DFT results

rhombohedral ScInS2 [R-3m], Pb replacing In (PbIn), 1 in 7
functional: SCAN0
remark: doubtful
net spin moment of the cell: 0.250 μB
largest spin moment on one atom: 0.061 μB

Mg3Cd3Zn2Se8 [P-4], Sb substituting for Cd (site 2 of 2), 1 in 6
functional: r2SCAN
remark: doubtful: the moment doesn't fit the electron count, so bands are partly filled on this k-mesh
net spin moment of the cell: 0.704 μB
largest spin moment on one atom: 0.259 μB

bridgmanite (MgSiO3) [Pnma], As replacing O (AsO) (4-fold site), 1 in 24
functional: r2SCAN
net spin moment of the cell: 1 μB
largest spin moment on one atom: 0.343 μB

alpha-PbO2-type SnO2 [Pbcn], Ca substituting for Sn, 1 in 8
functional: PBEsol
net spin moment of the cell: 2 μB
largest spin moment on one atom: 0.276 μB

monoclinic Sc2Ga3Al3N8 [Pm], neutral missing N atom (VN) (next to 1 Al and 3 Sc), 32-atom cell
functional: TASK
net spin moment of the cell: 1 μB
largest spin moment on one atom: 0.199 μB

cubic MgO2 [Pa-3], Sb replacing Mg (SbMg), 1 in 16
functional: LDA
net spin moment of the cell: 1 μB
largest spin moment on one atom: 0.089 μB

monoclinic KFeSSe [P2], neutral missing Se atom (VSe), 32-atom cell
functional: vdW-DF2
net spin moment of the cell: 0.009 μB
largest spin moment on one atom: 2.819 μB

hexagonal RbBrCl2 [P63/mmc], Se replacing Br (SeBr), 1 in 8
functional: r2SCAN
net spin moment of the cell: 1 μB
largest spin moment on one atom: 0.494 μB

trigonal Mg3Cd3S2Se4 [P3m1], Cl replacing S (ClS) (next to 4 Mg), 1 in 8
functional: PBEsol
remark: doubtful: the moment doesn't fit the electron count, so bands are partly filled on this k-mesh
net spin moment of the cell: 0.596 μB
largest spin moment on one atom: 0.018 μB

monoclinic Y2V2O7 [C2/m], S replacing O (S_O) (site 3 of 3), 1 in 21
functional: PBEsol
net spin moment of the cell: 6 μB
largest spin moment on one atom: 0.964 μB

tetragonal Ra2YOsO6 [I4/mmm], neutral Y-on-Os antisite defect (YOs), 40-atom cell
functional: GAM
remark: not the ground state
net spin moment of the cell: 7.001 μB
largest spin moment on one atom: 1.546 μB

BaBiO3 [R3], neutral Bi vacancy (site 1 of 2), 30-atom cell
functional: TASK
remark: doubtful: the moment doesn't fit the electron count, so bands are partly filled on this k-mesh
net spin moment of the cell: 1.873 μB
largest spin moment on one atom: 0.629 μB

monoclinic RbVP2S7 [C2], Br replacing S (Br_S) (site 2 of 4), 1 in 28
functional: r2SCAN
net spin moment of the cell: 9 μB
largest spin moment on one atom: 2.221 μB

Ba3PtO4 [I4/mmm], neutral Pt vacancy, 32-atom cell
functional: mBEEF
net spin moment of the cell: 2 μB
largest spin moment on one atom: 0.434 μB

tetragonal UOSe [P4/nmm], Cl replacing Se (ClSe), 25% Cl
functional: PBEsol
net spin moment of the cell: 8.891 μB
largest spin moment on one atom: 1.807 μB

MoOBr4 [I4], neutral Br vacancy, 30-atom cell
functional: rVV10
remark: doubtful: the moment doesn't fit the electron count, so bands are partly filled on this k-mesh
net spin moment of the cell: 0.778 μB
largest spin moment on one atom: 0.195 μB

monoclinic Cr2MnZnF8 [C2/m], neutral missing F atom (VF) (next to 1 Cr and 1 Mn), 24-atom cell
functional: r²SCAN+rVV10
remark: not the ground state
net spin moment of the cell: 25 μB
largest spin moment on one atom: 4.371 μB

hexagonal W3Se2Te4 [P-6m2], I replacing Se (ISe), 1 in 8
functional: r²SCAN+rVV10
remark: doubtful
net spin moment of the cell: 0.125 μB
largest spin moment on one atom: 0.039 μB

Na2PbMnCl6 [R3], Cr substituting for Mn, 1 in 4
functional: r2SCAN
net spin moment of the cell: 19 μB
largest spin moment on one atom: 4.567 μB

orthorhombic Rb2MnSe2 [Ibam], neutral missing Rb atom (VRb), 30-atom cell
functional: r2SCAN
remark: not the ground state
net spin moment of the cell: 29 μB
largest spin moment on one atom: 4.416 μB

monoclinic Na2ScCrSe4 [P2/m], As replacing Se (AsSe) (next to 1 Cr, 3 Na and 2 Sc), 1 in 16
functional: LDA
net spin moment of the cell: 11 μB
largest spin moment on one atom: 2.975 μB

trigonal Cd5HgS2Te4 [P3m1], Bi replacing Te (BiTe) (site 4 of 4), 1 in 12
functional: PBEsol
remark: doubtful: the moment doesn't fit the electron count, so bands are partly filled on this k-mesh
net spin moment of the cell: 0.557 μB
largest spin moment on one atom: 0.102 μB

monoclinic In3AlP2As2 [C2], neutral Al-on-As antisite defect (AlAs), 32-atom cell
functional: r²SCAN+D3(BJ)-ATM
remark: doubtful: the moment doesn't fit the electron count, so bands are partly filled on this k-mesh
net spin moment of the cell: 0.667 μB
largest spin moment on one atom: 0.114 μB

AgCuF6 [R-3], Zn substituting for Cu, 1 in 4
functional: r²SCAN+rVV10
net spin moment of the cell: 1 μB
largest spin moment on one atom: 1.073 μB

hexagonal K6MnTe4 [P63mc], Ga replacing Mn (GaMn), 1 in 4
functional: PBEsol
remark: doubtful: the moment doesn't fit the electron count, so bands are partly filled on this k-mesh
net spin moment of the cell: 14.5 μB
largest spin moment on one atom: 4.278 μB

palmierite-type Ba3Nb2O8, Se replacing Nb (SeNb), 1 in 4
functional: SCAN+rVV10
remark: doubtful
net spin moment of the cell: 1 μB

trigonal GaAl5N6 [P3m1], neutral missing N atom (VN) (site 2 of 6), 48-atom cell
functional: r2SCAN
remark: doubtful
net spin moment of the cell: 0.125 μB
largest spin moment on one atom: 0.009 μB

monoclinic TiS3 [P21/m], Re replacing Ti (ReTi), 1 in 8
functional: LDA
remark: doubtful
net spin moment of the cell: 0.000 μB
largest spin moment on one atom: 0.000 μB

Ag4Mn3Te8 [R-3m], Al substituting for Mn, 1 in 6
functional: HISS
net spin moment of the cell: 18.61 μB
largest spin moment on one atom: 4.498 μB

LiNbO3-type ZnGeO3 [R3c], Cu substituting for Zn, 1 in 8
functional: mTASK
net spin moment of the cell: 1 μB
largest spin moment on one atom: 0.699 μB

monoclinic Sc4Al3N7 [Cm], neutral missing Sc atom (VSc) (site 2 of 4), 42-atom cell
functional: r2SCAN
remark: doubtful: the moment doesn't fit the electron count, so bands are partly filled on this k-mesh
net spin moment of the cell: 1.305 μB
largest spin moment on one atom: 0.463 μB

wolframite InTaO4 [P2/c], Pt replacing In (PtIn), 25% Pt
functional: PBEsol
net spin moment of the cell: 1 μB
largest spin moment on one atom: 0.500 μB